Calculated properties

1. Ba₂LuBiO₆ [Fm3̄m, #225]: r2SCAN+rVV10 magnetic moment 0.00 μB/atom
2. KBeB₃N₄ [Pmm2, #25]: DFT (r2SCAN) magnetic moment 0.00 μB/atom
3. In9Ta4F24 [P-1]: r2SCAN+rVV10 magnetic moment 0.00 μB/atom
4. LuMg₂Ga₂ [I4/mmm, #139]: DFT (r2SCAN) magnetic moment 0.00 μB/atom
5. magnesium metasilicate (MgSiO₃) [Pbcn, #60]: DFT (r2SCAN) magnetic moment 0.00 μB/atom
6. ScRh3Ir2 [R-3m]: DFT (r2SCAN) magnetic moment 0.00 μB/atom
7. Rb₂BiReO₆ [R3m, #160]: DFT (r2SCAN) magnetic moment 0.00 μB/atom
8. manganese monoselenide (MnSe) [P6₃/mmc, #194]: r2SCAN+rVV10 magnetic moment 0.00 μB/atom
9. CaBiI [P4/nmm, #129]: r2SCAN+rVV10 magnetic moment 0.00 μB/atom
10. B5C2N5 [P3m1]: DFT (r2SCAN) magnetic moment 0.00 μB/atom
11. NaBeBN₂ [Ima2, #46]: DFT (r2SCAN) magnetic moment 0.00 μB/atom
12. KLiBr₂ [R3̄m, #166]: r2SCAN+rVV10 magnetic moment 0.00 μB/atom
13. LiRu₂Si₂ [I4/mmm, #139]: DFT (r2SCAN) magnetic moment 0.00 μB/atom
14. rubidium chloride (RbCl) [F4̄3m, #216]: DFT-PBEsol magnetic moment 0.00 μB/atom
15. HoTa₄C₅ [I4/m, #87]: DFT (r2SCAN) (remark: 4f moments left out) magnetic moment 0.00 μB/atom
16. diplatinum silicide (Pt₂Si) [Fm3̄m, #225]: r2SCAN+rVV10 magnetic moment 0.00 μB/atom